crystal  symmetry  functional  DOS near EF (about ±0.2 eV) [states/eV per atom]
IrCuAl2  Cmme  r²SCAN  0.074